Ti$_{2}$RhAuAl$_{2}$ in P$\bar{6}$m2 / DFT-r2SCAN / D(E$_{F}$): 0.47 per eV per atom
NbRh4Zn3 in P4/mmm / DFT-r2SCAN / D(E$_{F}$): 0.24 per eV per atom
TiNb6Rh in Cmmm / DFT-r2SCAN / D(E$_{F}$): 1.03 per eV per atom
Heusler Cu$_{2}$TiAl / DFT-r2SCAN / D(E$_{F}$): 0.40 per eV per atom